When the (001) surface of TlHfSe2Cl (P21/m) (8.5 Å film) is calculated with GGA-PBEsol, the E_vac − E_VBM is 5.7 eV.
We ran optPBE-vdW on the (100) surface of CrNa2O4 (I-42m) (13.8-Å-thick slab) and found that its E_vac − E_VBM is 6.8 eV.
We ran GGA-PBEsol on the (10-11) surface of Ac2S2Te (P-3m1) (11.1 Å film) and found that its E_vac − E_VBM is 2.9 eV.
We ran r²SCAN+SOC on the (110) surface of SrHN (I4mm) (15.9-Å-thick slab) and found that its E_vac − E_VBM is 2.4 eV.
We ran r²SCAN+D3(BJ) on a 2D sheet of Zn2CdSe3 (P2_1/m) (2L) and found that its E_vac − E_VBM is 6.1 eV.
We ran HSE06 on the (11-20) surface of TlHgRbCl6 (P312) (10.2-Å-thick slab) and found that its E_vac − E_VBM is 8.2 eV.
We ran r²SCAN+SOC on the (100) surface of TlIO4 (I4_1/a) (8.8-Å-thick slab) and found that its E_vac − E_VBM is 7.2 eV.
We ran HISS on the (100) surface of FrNa2SbS4 (I-42m) (3.7 Å film) and found that its E_vac − E_VBM is 6.7 eV.
We ran TASK on a 2D sheet of Pt2ZrS2Se4 (Cm) (4L) (remark: doubtful) and found that its E_vac − E_VBM is 5.9 eV.
When the (11-20) surface of MgS2 (R-3m) (7.9-Å-thick slab) is calculated with r²SCAN+D4, the E_vac − E_VBM is 5.4 eV.
When a 2D sheet of SbSe2 (C2/m) (2L) is calculated with revTPSS, the E_vac − E_VBM is 5.1 eV.
We ran PBEsol+D3(BJ) on the (010) surface of MgHg2Te3 (Cc) (13.7 Å film) and found that its E_vac − E_VBM is 5.1 eV.
When the (010) surface of ZnHg4CdS6 (Cm) (6.1-Å-thick slab) is calculated with GGA-PBEsol, the E_vac − E_VBM is 5.7 eV.
When the (110) surface of FeBiO4 (I41md) (4.8 Å film) is calculated with GGA-PBEsol, the E_vac − E_VBM is 5.8 eV.
We ran r²SCAN+rVV10 on a 2D sheet of NbSe2IBr (P-1) (4L) and found that its E_vac − E_VBM is 5.3 eV.
We ran GGA-PBEsol on a thin (010)-oriented layer of ScSr2SbO6 (thickness of about 11 Å, with substitution of the outermost O by S) and found that its E_vac − E_VBM is 6.4 eV.